PBEsol+D3(BJ) predicts that an isolated sheet of gallium(II) sulfide [R-3m] (4 monolayers) has an ionization potential of 5.62 eV. Experiment gives GaS (P63/mmc) an ionisation energy of 6.5 eV.

PBEsol gives the (0001) beta-germanium(IV) nitride surface (6.2 Å thick) an ionization potential of 6.29 eV.

PBEsol gives the (001) cubic ClCsO4 surface [F-43m] (4.0 Å thick) an ionization potential of 6.71 eV.

PBEsol gives the (010) Al2AsIn2N3 surface [Cm] (3.5 Å thick) an ionization potential of 5.39 eV.

PBE gives the (010) chalcostibite copper antimony disulfide surface [Pnma] (9.6 Å thick) an ionization potential of 5.03 eV. Measurements on CuSbS2 (Pnma) find an ionisation energy of 4.98 eV (surface cleaned in vacuo, no thermal treatment, Sb- and S-rich surface, XPS).

r2SCAN+rVV10 predicts that an isolated sheet of CdH2O2 [P-3m1] (1 ML) has an ionization potential of 4.64 eV.

r2SCAN+rVV10 predicts that a sheet of Hf3ZrS5Se3 [Pm] (2 layers) has an ionization potential of 6.24 eV.

PBEsol predicts that the (11-20) Al2CTe surface [R3m] (10.8 Å thick) has an ionization potential of 4.60 eV.

PBE+D3 predicts that the (11-20) CaCd2P2 surface [P-3m1] (4.3 Å thick) has an ionization potential of 4.56 eV.

PBE gives the (010) HZO surface [P2_1/m] (3.6 Å thick) an ionization potential of 6.21 eV.

MS2 gives the (010) surface of Ge2STe [Cm] (6.0 Å film) an ionization potential of 5.11 eV.

PBE gives the (10-10) w-boron nitride surface (4.4 Å thick) an ionization potential of 5.75 eV.